We ran HSE06 on r2SCAN geometries on an O atom (bonded to 2 Ga and 1 Zn; 3.82 Å from the defect) at interstitial H (charge -1; as H on metal; nearest metals Ga at 1.5 Å, Zn at 2.1 Å, Ga at 2.5 Å, Ga at 2.8 Å and Ga at 2.9 Å) in amorphous Ga-Zn-O with Ga:Zn = 5:1 (remark: such values missed their lab check; a learned potential made the glass; usually not the lowest form at this charge) and found that its nuclear quadrupole coupling constant C_Q of ¹⁷O is 6.47 MHz.

We ran LAK on r2SCAN geometries on an O atom (bonded to 1 In, 1 Ga and 1 Zn; 3.60 Å from the defect) at interstitial H (charge +1; as a hydroxyl; nearest metals Ga at 2.4 Å, Ga at 2.5 Å, In at 2.6 Å, Ga at 2.7 Å and In at 3.0 Å) in amorphous phase of In-Ga-Zn-O with 1:2:1 cation stoichiometry (remark: such values missed their lab check; a learned potential made the glass) and found that its nuclear quadrupole coupling constant C_Q of ¹⁷O is 5.09 MHz.

When an O atom (bonded to 2 In and 2 Zn at 1.91 to 2.19 Å) in amorphous In-Zn oxide (In:Zn = 1:2) (defect-free, quenched sample 3) is calculated with r2SCAN (remark: such values missed their lab check; a learned potential made the glass), the nuclear quadrupole coupling constant C_Q of ¹⁷O is 2.51 MHz and the EFG asymmetry parameter η is 0.24.

We ran LAK on r2SCAN geometries on an O atom (bonded to 4 In; 3.08 Å from the defect) at interstitial H (charge +1; as a hydroxyl; nearest metals In at 2.3 Å, In at 2.5 Å, In at 2.8 Å, In at 2.8 Å and In at 2.8 Å) in amorphous In-Ga-O with In:Ga = 2:1 (remark: such values missed their lab check; a learned potential made the glass) and found that its nuclear quadrupole coupling constant C_Q of ¹⁷O is 1.09 MHz.

We ran r2SCAN on an O atom (bonded to 1 In, 1 Ga and 1 Zn; 3.46 Å from the defect) at interstitial H (charge -1; as H on metal; nearest metals Ga at 1.5 Å, In at 2.3 Å, Ga at 3.4 Å, Ga at 3.7 Å and Zn at 3.8 Å) in amorphous phase of In-Ga-Zn-O with 3:2:1 cation stoichiometry (remark: such values missed their lab check; a learned potential made the glass; usually not the lowest form at this charge; includes a lasting rearrangement of the glass) and found that its nuclear quadrupole coupling constant C_Q of ¹⁷O is 6.13 MHz and its EFG asymmetry parameter η is 0.26.

When an O atom (bonded to 2 In and 1 Zn; 3.92 Å from the defect) at interstitial H (charge -1; as a hydroxyl; nearest metals Zn at 2.4 Å, Zn at 2.5 Å, Zn at 2.7 Å, Zn at 2.8 Å and Zn at 2.8 Å) in amorphous In-Zn-O with In:Zn = 1:5 is calculated with HSE06 on r2SCAN geometries (remark: such values missed their lab check; a learned potential made the glass; it may ionize in a larger cell; metals trap two of the electrons, and in HSE06 such forms are almost never as stable as charge +1), the nuclear quadrupole coupling constant C_Q of ¹⁷O is 5.53 MHz.

We ran r2SCAN on an O atom (bonded to 1 In and 2 Ga at 1.83 to 2.20 Å) in amorphous In-Ga-O with In:Ga = 1:1 (melt-quench model no. 8, without defects) (remark: such values missed their lab check; a learned potential made the glass) and found that its nuclear quadrupole coupling constant C_Q of ¹⁷O is 4.75 MHz and its EFG asymmetry parameter η is 0.51.

We ran r2SCAN on an O atom (bonded to 4 In at 2.18 to 2.31 Å) in amorphous In-Ga-O with In:Ga = 1:2 (melt-quench model no. 8, without defects) (remark: such values missed their lab check; a learned potential made the glass) and found that its nuclear quadrupole coupling constant C_Q of ¹⁷O is 4.69 MHz and its EFG asymmetry parameter η is 0.17.

We ran HSE06 on r2SCAN geometries on an O atom (bonded to 3 In and 1 Zn; 3.28 Å from the defect) at interstitial H (charge +1; as a hydroxyl; nearest metals Zn at 2.4 Å, In at 2.6 Å, In at 2.7 Å, In at 2.7 Å and Zn at 3.0 Å) in amorphous In-Zn-O with In:Zn = 2:1 (remark: such values missed their lab check; a learned potential made the glass; includes a lasting rearrangement of the glass) and found that its nuclear quadrupole coupling constant C_Q of ¹⁷O is 2.74 MHz.

We ran HSE06 on r2SCAN geometries on an O atom (bonded to 1 In and 3 Zn; 3.97 Å from the defect) at interstitial H (charge -1; as a hydroxyl; nearest metals Zn at 2.5 Å, Zn at 2.5 Å, Zn at 2.5 Å, Zn at 2.8 Å and Ga at 3.2 Å) in amorphous phase of In-Ga-Zn-O with 1:1:4 cation stoichiometry (remark: such values missed their lab check; a learned potential made the glass; it may ionize in a larger cell; metals trap two of the electrons, and in HSE06 such forms are almost never as stable as charge +1) and found that its nuclear quadrupole coupling constant C_Q of ¹⁷O is -2.52 MHz.

We ran r2SCAN on an O atom (bonded to 1 Ga and 3 Zn; 3.16 Å from the defect) at interstitial H (charge -1; as a hydroxyl; nearest metals Zn at 2.2 Å, Zn at 2.4 Å, Ga at 2.4 Å, Zn at 2.7 Å and Zn at 2.8 Å) in amorphous phase of In-Ga-Zn-O with 1:3:6 cation stoichiometry (remark: such values missed their lab check; a learned potential made the glass; metals trap two of the electrons, and in HSE06 such forms are almost never as stable as charge +1; includes a lasting rearrangement of the glass) and found that its nuclear quadrupole coupling constant C_Q of ¹⁷O is 3.24 MHz and its EFG asymmetry parameter η is 0.78.

When an O atom (bonded to 4 Zn; 3.77 Å from the defect) at interstitial H (charge -1; as a hydroxyl; nearest metals Ga at 2.5 Å, Zn at 2.6 Å, Ga at 2.7 Å, Zn at 2.7 Å and Zn at 2.7 Å) in amorphous Ga-Zn-O with Ga:Zn = 1:2 is calculated with r2SCAN (remark: such values missed their lab check; a learned potential made the glass; metals trap two of the electrons, and in HSE06 such forms are almost never as stable as charge +1), the nuclear quadrupole coupling constant C_Q of ¹⁷O is 1.74 MHz and the EFG asymmetry parameter η is 0.55.